Calculated properties

At the r2SCAN molecular dynamics level, the recoil ejection of Ti from the surface of TiN (100) (bare starting surface, added oxygen coverage 22.4 nm⁻²) (individual trajectory of titanium recoiling perpendicularly outward from 2.15 Å below the slab's highest atom, initial kinetic energy 14.77 eV, 5 Ti–O bonds to the surface, 0 K, 0.71 nm² cell) shows a potential energy change ΔV at 68 fs along the trajectory of 11.03 eV, a potential energy change ΔV at 87.58 fs along the trajectory of 11.13 eV, a potential energy change ΔV at 108.37 fs along the trajectory of 10.65 eV and a potential energy change ΔV at 130.83 fs along the trajectory of 11.37 eV. According to r2SCAN molecular dynamics, the recoil ejection of F from the surface of fluorinated α-phase Al₂O₃(0001), 5.1 terminal and 5.1 bridging fluorine atoms per square nanometre (individual trajectory of fluorine recoiling perpendicularly outward from 2.33 Å below the slab's highest atom, initial kinetic energy 14.99 eV, 3 F–Al bonds to the surface, 0 K, 1.37 nm² cell) has a potential energy change ΔV at 45.65 fs along the trajectory of 9.21 eV, a potential energy change ΔV at 58.72 fs along the trajectory of 10.27 eV and a potential energy change ΔV at 71.16 fs along the trajectory of 10.60 eV.